First-principles data

formula  space group  case  functional  result
zirconium titanium selenide ZrTiSe4  P2/m  -1.5% biaxial strain in the (100) plane  r²SCAN+D3(BJ)  lattice constant a 6.131 Å; lattice constant b 3.615 Å; lattice constant c 6.265 Å; density 5.440 g/cm³; mean distance to the nearest neighbour 2.580 Å; shortest distance from Ti to its first shell of neighbours 2.564 Å
CuGaAsCl  I212121  at 8 GPa  GGA-PBE  lattice constant a 5.539 Å; lattice constant b 5.791 Å; lattice constant c 9.884 Å; density 5.104 g/cm³; mean distance to the nearest neighbour 2.329 Å; shortest distance from As to its first shell of neighbours 2.307 Å
intermetallic VCoSn  P-62c  -  GGA-PBE  lattice constant a 6.941 Å; lattice constant c 6.544 Å
niobium molybdenum nitride Nb2MoN3  P-6m2  -  r2SCAN meta-GGA  lattice constant a 2.951 Å; lattice constant c 16.64 Å; density 8.567 g/cm³; mean distance to the nearest neighbour 2.187 Å; shortest distance from Nb to its first shell of neighbours 2.200 Å; longest distance from Nb to its first shell of neighbours 2.221 Å
VSnS3Se  P21/m  -0.75% uniaxial strain along [001]  PBE+D3(BJ)  lattice constant a 6.381 Å; lattice constant b 3.477 Å; lattice constant c 10.98 Å; density 4.703 g/cm³; mean distance to the nearest neighbour 2.435 Å; shortest distance from Sn to its first shell of neighbours 2.542 Å
intermetallic Mn2HgCd  Fm-3m  -1.2% uniaxial strain along [111]  GGA-PBE  lattice constant a 6.569 Å; density 9.909 g/cm³; mean distance to the nearest neighbour 2.818 Å; shortest distance from Mn to its first shell of neighbours 2.818 Å; longest distance from Mn to its first shell of neighbours 2.853 Å; mean transverse strain 0.204 %
cubic double perovskite TaBiBa2O6  -  -  GGA-PBEsol  lattice constant a 8.589 Å; density 7.973 g/cm³; mean distance to the nearest neighbour 2.229 Å
iridium tin oxide IrSnO4  Cmmm  -  GGA-PBE  lattice constant a 6.638 Å; lattice constant b 6.662 Å; lattice constant c 3.231 Å; density 8.715 g/cm³; mean distance to the nearest neighbour 2.025 Å; shortest distance from Ir to its first shell of neighbours 2.010 Å